Computed values

Formula; System; Method; Remark; Result
a bilayer of MoSiGeN4 (N-Ge-N-Mo-N-Si-N from the bottom) on MoSi2N4 midway between AbBcBbA BcCaCcB and AbBcBbA CaAbAaC stacking; sites lettered from the bottom, anions in capitals, strained to a common lattice; HSE06-D3(BJ) on r²SCAN+rVV10 geometries; "not checked against measurements; sensitive to the layer spacing, which this method didn't relax"; relative energy with respect to AbBcBbA BcCaCcB stacking 22.58 meV per unit cell
a parallel bilayer of WSi2N4 in AbBcBbA AbBcBbA stacking; at +4% biaxial strain, sites lettered from the bottom, anions in capitals; optB86b-vdW; not checked against measurements; "relative energy with respect to AbBcBbA BcCaCcB stacking 76.22 meV per unit cell; vertical separation between the closest atomic planes of neighboring layers 3.548 angstrom"
bilayer of MoSiGeN4 (N-Si-N-Mo-N-Ge-N from the bottom) on WSi2N4 in AbBcBbA AbBcBbA stacking; site order bottom to top, uppercase = anion, coherently strained layers; LDA; not checked against measurements; "relative energy with respect to AbBcBbA BcCaCcB stacking 44.40 meV per unit cell; vertical separation between the closest atomic planes of neighboring layers 3.641 angstrom; potential step (top vacuum minus bottom vacuum) -563.2 mV"
bilayer of MoSiGeN4 (N-Si-N-Mo-N-Ge-N from the bottom) in AbBcBbA AbBcBbA stacking; site letters run upward through the stack, cations lowercase and anions uppercase; optB86b-vdW; not checked against measurements; "relative energy with respect to AbBcBbA BcCaCcB stacking 60.17 meV per unit cell; vertical separation between the closest atomic planes of neighboring layers 3.439 angstrom; potential step (top vacuum minus bottom vacuum) -1038.6 mV"